r2SCAN meta-GGA gives MoPt$_2$Cu (space group Pmmm) a Mo 4d PDOS at E$_F$ (states/eV/Mo atom) of 1.04, a Pt 5d PDOS at E$_F$ (states/eV/Pt atom) of 0.38 and a Cu 3d PDOS at E$_F$ (states/eV/Cu atom) of 0.17.